Q: What does GGA-PBEsol give for HfTaN2 [P63/mmc]?
A: The volume per atom is 10.9 Å^3/atom.

Task: estimate the r²SCAN result for Cd5 Mg1 S2 Te4 [P3m1, no. 156] (remark: without LO-TO splitting).
Answer: highest phonon wavenumber at q = 0 (without LO–TO splitting) 363 cm-1

Task: estimate the PET-OMAD-S (machine-learned potential) result for C4 Si3 Zr1 [Amm2, no. 38].
Answer: lowest optical-branch frequency at the BZ center (negative for an imaginary mode) 136.8 cm-1

Task: estimate the rVV10 result for S4 Ti1 V1 [P2/m, no. 10].
Answer: near-Fermi-level density of states (DOS, window half-width ≈ 0.4 eV) 0.522 states/eV per atom, spin polarization near the Fermi level 51.74 % and highest spin moment of any atom 0.904 μ_B

Q: What does GGA-PBEsol give for PdPbF6 [R-3m] (remark: without LO-TO splitting)?
A: The highest phonon wavenumber at q = 0 (without LO–TO splitting) is 567 cm-1.

Q: What does GGA-PBEsol give for Ba1 Mg1 Mo1 O6 Sr1 [F-43m, no. 216]?
A: The theoretical E_g^dir is 2.198 eV.

Task: estimate the DFT-LDA result for Al3 As1 P2 [I-4m2, no. 119] (+1% isotropic strain within the (001) plane).
Answer: volume per atom 21.0 Å^3/atom

Task: estimate the HLE17 result for Be1 Cd2 Se3 [P3m1, no. 156].
Answer: m_h* (harmonic average over directions) 0.472 m_0

Task: estimate the DD-r²SCANH result for Pb1 Se1 Te3 Zn3 [Pmm2, no. 25] (in the PbCd3SeTe3 lattice).
Answer: theoretical E_g^dir 2.273 eV

Task: estimate the DFT-LDA result for HfCu4Ga [F-43m].
Answer: E_f -0.15 eV/atom

Q: What does PET-OMAD-S (machine-learned potential) give for Al1 La1 Mg1 Y1 [F-43m, no. 216] (remark: without LO-TO splitting)?
A: The highest phonon wavenumber at q = 0 (without LO–TO splitting) is 217 cm-1.

Task: estimate the HSE result for C1 Hf1 N1 Zr1 [P-6m2, no. 187].
Answer: near-Fermi-level density of states (DOS, window half-width ≈ 0.2 eV) 0.208 states/eV per atom